Calculated properties

The reaction O-H* + Cu(dmap)2 → O-Cu(dmap)* + Hdmap (first ligand exchange; dmap = 1-dimethylamino-2-propoxo) on hydroxylated monoclinic-phase HfO$_2$ (-111), OH site density 2.3 per nm² terminal plus 2.3 per nm² bridging (1.31 nm² slab cell) was studied in ωB97M-V//r2SCAN+rVV10 (remark: r2SCAN+rVV10 missed its lab check on barriers), where its activation energy from the adsorbed state equals 0.26 eV, its E$_{TS}$ relative to separated reactants equals -2.16 eV and its reverse reaction barrier relative to the adsorbed product state equals 0.69 eV.
Within ωB97M-V/SMD//B3LYP-D4, the aqueous cleavage of the Sc-N bond of ScF2(H2O)-NHSc(OH)2(H2O) (a cluster model of ScN) by H3PO4 (3 further explicit waters, etchant at 1 mol/L, a path on which the metal first binds the new group) (remark: this method missed its lab check; the metal has fewer neighbors than in many solids, so may react far more easily than its film; the metal may hold too few waters; ωB97M-V's barriers on metals are below measured ones; forms with a further bridge, which can be much lower, were left out) is found to have a gas-phase electronic component of the free-energy barrier at 25 °C of -65.5 kJ/mol, a solvation contribution to the Gibbs free energy of activation (implicit solvent, 25 °C) of 131.5 kJ/mol, a zero-point component ΔE$_{ZPE}$ of the Gibbs activation energy at 25 °C of -6.7 kJ/mol, a thermal enthalpy contribution to ΔG‡ at 25 °C of -1.5 kJ/mol and an entropic component of the activation free energy (−TΔS, 25 °C) of 3.2 kJ/mol.
Within r2SCAN on r2SCAN+rVV10 geometries, a surface O atom (bonded to Si, and to Si of the adsorbate; 0.5 Å below the adsorbate-free surface's top heavy atom; one of 3 alike) beside the adsorbed product of the step O-H* + (O)2Si(OEt)2* → (O)3Si(OEt)* + EtOH (earlier: Si(OEt)4 binds at O-H and loses OEt as EtOH, then the grafted group loses OEt as EtOH to another O-H) on amorphous SiO2 with 4.1 OH per nm² (coverage 0.69 per nm²) (remark: one small patch, and a learned potential made the glass; the surface is metastable, as it has a lower form; the product may have lower forms) is found to have a Bader charge on O in the ground state of -1.60 e, an O Bader charge (core-hole state, incl. hole charge) of -0.89 e and a range of initial-state O 1s core-level shifts among like atoms (max − min) of 0.06 eV.
Within CCSD(T)//ωB97X-D3(BJ), the gas-phase ion-pair formation e⁻ + GeMe2(CF3) → GeMe(CF3)⁻ + CH3⁺ + e⁻ (remark: not checked against measurements) is found to have a thermochemical threshold at 0 K of 10.44 eV.
one P atom on free-standing monolayer h-BN with a six-atom hole (one ring) whose 6 rim atoms each carry one H (where it lands) was studied in HSE06-D3(BJ) on r2SCAN+rVV10 geometries, where its total magnetic moment equals 1 μB and its theoretical Γ–Γ electronic gap with 72 membrane atoms per supercell equals 2.52 eV.
Within spin-polarized r2SCAN+rVV10 on geometries relaxed without spin, a shorted Hf$_{0.5}$Zr$_{0.5}$O$_2$ FeCAP (Pca21 phase, (001) orientation) with CoAl(110) on both sides (8 cation planes thick, ordered alloy, CsCl-type CoAl strained to fit the film, abrupt single-domain model, polarization counted from cubic fluorite, polarized from bottom to top, with one O vacancy in the outermost layer at the top interface, one per 79 Å², neutral cell) (remark: not checked against measurements; the electrode is strained by up to 6.9%; the defect may be spread over several sites) is found to have an uncorrected E$_{form}$ per vacancy with μ set by O$_2$ at 0 K of 4.07 eV.
Within HSE06, zirconium at the aluminum position complexed with chlorine at the oxygen position in α-aluminium oxide (charge 0, spin 1, about C1 symmetry, nucleus: Cl with 3 Al at 2.11 to 2.26 Å and 1 Zr at 2.35 Å, part of the defect, 2.35 Å from the atom with the most spin) (remark: the ground state is unsure; the isotropic part lacks core polarization; in a test radical the isotropic part was over 25% off the all-electron value) is found to have an isotropic part of the ³⁵Cl hyperfine interaction of -5.19 MHz and an axial part b of the chlorine-35 hyperfine interaction (where A∥ = a + 2b) of 1.45 MHz.
A self-supporting film (orientation (11-20), thickness 0.43 nm) of hexagonal Al-Ir compound Al$_3$Ir (space group P6$_3$/mmc, no. 194) (2 atomic layers thick, [0001] transport direction, T = 300 K) was studied in RPBE on rescaled r2SCAN geometries (remark: not checked against measurements), where its Sharvin conductance per width G$_{Sh}$/W at a Fermi-level offset of -0.2 eV equals 2.97 G₀/nm, its Sharvin conductance per width G$_{Sh}$/W at a Fermi-level offset of -0.1 eV equals 2.72 G₀/nm, its Sharvin conductance per width G$_{Sh}$/W at a Fermi-level offset of +0.1 eV equals 3.51 G₀/nm and its Sharvin conductance per width G$_{Sh}$/W at a Fermi-level offset of +0.2 eV equals 3.49 G₀/nm.
Within rev-vdW-DF2 with HSE06 band edges, iridium at the magnesium position in cubic ordered Mg$_{0.25}$Zn$_{0.75}$Se (space group P-43m, no. 215) (ordered structure, atoms exchanged with the bulk elements) (remark: not checked against measurements) is found to have a formation energy ΔE$_f$ with the Fermi level at the center of the bandgap of 4.84 eV and a ground-state defect charge for E$_F$ − E$_V$ = E$_g$/2 of 0.00 e.
The reaction WF6 → WF5* + F* (dissociative adsorption) on bare Cu2O(111) (periodic cell with a 1.24 nm² cross section) was studied in rev-vdW-DF2//r2SCAN+rVV10 (remark: r2SCAN+rVV10 missed its lab check on barriers; other bonds change too), where its activation energy from the adsorbed state equals 0.08 eV, its TS energy relative to isolated reactants equals -0.96 eV, its reverse barrier height equals 0.15 eV and its overall kinetic barrier (largest E$_{later}$ − E$_{earlier}$ over all pairs of states) equals 0.08 eV.
Si(OEt)4 adsorbed on hydroxylated wurtzite ZnO(0001), with 5.6 bridging OH per nm² (coverage 0.92 × 10¹⁴ cm⁻², molecular state) was studied in RPBE-D3//r2SCAN+rVV10 (remark: not checked against measurements; the slab has an unscreened polarization field; a bond of the surface opens), where its adsorption energy (negative if bound) equals -2.02 eV.
Interstitial Fe in InAl3As4 (space group P-43m) (an ordered alloy) was studied in HSE06 (remark: a lower state may be missing; less sure for a partly filled d or f shell; this method missed its lab check), where its (+2/+1) double donor level above the valence band equals 0.68 eV, its (+2/+1) double donor level below the conduction band equals 1.47 eV, its (+1/0) donor level above the valence band equals 1.80 eV and its (+1/0) donor level below the conduction band equals 0.35 eV.
the reaction RuF5* + H* → RuF4* + HF* on Ru/Si-terminated CsCl-type RuSi(110) precovered with 10.3 H per nm² (simulation cell of 0.97 nm² in the surface plane) was studied in harmonic transition-state theory on optB88-vdW//rev-vdW-DF2 (remark: the same calculation in rev-vdW-DF2 missed its lab check on clean surfaces' barriers; the layer rearranges into a higher form than its reference, and a lower one may exist; it may split as it lands; an adsorbed state may be short-lived; the barrier may be far too high, as the path may not begin at the reactant's lowest pose; the surface itself rearranges; a lower path, on which other bonds change too, may exist; may be too fast, as any rise to the separated fragments isn't counted), where its lg(k$_f$/s⁻¹) at 200 °C, site-normalised, unit coverages equals -17.4, its lg(k$_f$/s⁻¹) at 300 °C, site-normalised, unit coverages equals -12.3 and its lg(k$_f$/s⁻¹) at 400 °C, site-normalised, unit coverages equals -8.7.
O on N's site with added H near the interface of Si3N4 on the polar faces of Al0.25Ga0.75N (in Al$_{0.25}$Ga$_{0.75}$N, 4.1 Å from the metal-polar Al$_{0.25}$Ga$_{0.75}$N(0001)/Si$_3$N$_4$ interface (no. 1)) was studied in HISS (remark: one site in one model; the passivant doesn't stay bonded at the defect; its depth differs with its charge; not checked against measurements), where its binding energy relative to an isolated H atom (positive if bound) with the Fermi level at the valence band maximum of Al$_{0.25}$Ga$_{0.75}$N equals 3.20 eV and its energy cost of removing the bound H as a free atom with E$_F$ at mid-gap of Al$_{0.25}$Ga$_{0.75}$N equals 0.89 eV.
Within r2SCAN, an O atom (bonded to 2 In and 2 Zn; 2.65 Å from the defect) at two interstitial H from a split H2 (charge 0; as one H on metal and a hydroxyl; the metals nearest to either H are In at 1.8 Å, Zn at 2.3 Å, Zn at 2.4 Å, In at 2.8 Å and In at 2.8 Å) in indium zinc oxide (amorphous, 5 In per 1 Zn) (remark: not checked against measurements; a learned potential made the glass; with the core hole its sign may differ) is found to have an O 1s binding energy shift in the initial-state approximation, relative to the O mean in the pristine film of 0.37 eV and an initial-state O 1s core-level shift (CLS) from the same atom's binding energy in the pristine structure of -0.14 eV.
An O atom (bonded to 3 Al at 1.85 to 1.89 Å; 2.8 Å from the defect's centre; 3.5 Å into the amorphous Al2O3 from the interface at the N face (000-1) of GaN) at interstitial H (charge +1; 5.3 Å into the amorphous Al2O3 from the interface at the N face (000-1) of GaN) in a stack of Al2O3 on GaN(0001) was studied in r2SCAN ΔSCF on HSE06 geometries (remark: atoms' shifts narrowly missed their lab check; one small model of the interface; the glass has partly ordered; includes a wider rearrangement of the stack), where its O 1s core-level shift with respect to the mean binding energy in the interior of a-Al$_2$O$_3$ without the defect equals 0.68 eV.
Within r2SCAN, Sn at the Σ5 (001) twist boundary in face-centred cubic Ir (1 solute atom per 0.74 nm²) (remark: only its sign was checked against measurements) is found to have a Rice-Wang change in work of separation per solute atom, solute left in its as-cleaved position (negative if embrittling) of -1.61 eV and a work of separation with solute minus that without, per area (solute not moved to another surface site after cleavage) of -0.35 J m⁻².
the reactant complex of the gas-phase abstraction Ti(CH3)2Cp2 + NH2 → Ti(CH2)(CH3)Cp2 + NH3 (doublet state) was studied in ωB97X-D3(BJ), where its interatomic distance R(C-H) for the bond cleaved during the reaction equals 1.10 angstrom, its Mayer bond order of the C–H bond broken in the reaction equals 0.91, its N-H internuclear distance for the bond formed in going from reactants to products equals 2.51 angstrom and its N–H Mayer BO (bond made in the reaction) equals 0.00.
Within optB88-vdW on rev-vdW-DF2 geometries, an ordered monolayer of the carboxylic acid C9H18O2 (R-COOH → RCOO* + H*, R = octyl, H* on a surface anion) on adsorbate-free AlN(10-10) (remark: this kind of calculation missed its lab check) is found to have a most stable coverage by energy per molecule (among 2.59, 3.24 and 4.32) of 3.24 molecules/nm².
Within LC-ωPBE-D3(BJ)/SMD//B3LYP-D4, the aqueous cleavage of the Si-C bond of SiF3-CH=CH2 (a cluster model of a low-k film, as made or after a plasma) by water (3 further explicit waters, in pure water, associative path) (remark: this method missed its lab check; the change with temperature is unreliable) is found to have a log₁₀(k$_{TST}$/s⁻¹) per bond (pure H₂O, 80 °C) of -5.5 and a log₁₀(k$_{TST}$/s⁻¹) per bond (pure H₂O, 160 °C) of -3.7.
The etch step (*N)2SiF2 + CH3F(g) → (*N)SiF3 + *N(CH3) (CH3F breaking the Si-N back bond; once the site has reacted with 1 HF; the site also has a dative bond to *NH2) on β-phase Si$_3$N$_4$ (0001) surface functionalized with fluorine at 6.0 atoms/nm² and NH at 6.0 groups/nm² (periodic slab with a lateral area of 1.50 nm²) was studied in rev-vdW-DF2//r2SCAN+rVV10 (remark: not checked against measurements; other bonds change too), where its reaction energy at the most favourable site found (product relative to separated reactants) equals -0.08 eV.
Within RPBE//r2SCAN+rVV10, the reaction O-H* + GaI3 → O-GaI2* + HI (first ligand exchange) on hydroxyl-terminated β-Ga$_2$O$_3$(010), 5.8 terminal OH and 5.8 bridging OH per nm² (1.37 nm² slab cell) (remark: not checked against measurements) is found to have a ΔE$_{ads}$ before reaction (negative if bound) of 0.33 eV, an energy of reaction between isolated reactants and isolated products of 0.18 eV, an energy change from separated reactants to products still adsorbed on the surface of 0.68 eV and a product desorption energy of -0.51 eV.
the gas-phase dissociative electron attachment e⁻ + MnCp(CO)2(CNMe) → MnCp(CO)2 + CNMe⁻ (as loosely held pieces) (CNMe: methyl isocyanide) was studied in PBE0-D3(BJ)//ωB97X-D3(BJ) (remark: not checked against measurements; the double hybrid and the other functionals disagree; a ground state's spin is unsure), where its thermochemical threshold at 0 K equals 2.30 eV.
Within ωB97X-D3(BJ), the reactant complex of the gas-phase ligand exchange SnCl2 + SiH2I2 → SnClI + SiH2ClI (singlet) is found to have a Si-Cl internuclear distance for the bond formed in going from reactants to products of 3.30 angstrom and a Si–Cl Mayer BO (bond made in the reaction) of 0.08.